Simulation summary

[r²SCAN] S at the [0001]-tilt Σ7 (21-30) symmetric grain boundary in hcp Ru, taking the place of ruthenium atoms, 1.64 solute atoms per square nanometre: shortest S-Ru distance = 2.21 Å, Bader charge of the S solute = -0.57 e, expansion normal to the boundary, relative to the clean one = -0.07 Å
[r²SCAN] S_Ru at the Σ5(210)[001] STGB in RuAl (CsCl structure), 2.51 solutes per nm² of boundary: shortest S-Ru distance = 2.30 Å, shortest S-Al distance = 2.40 Å, expansion normal to the boundary, relative to the clean one = -0.07 Å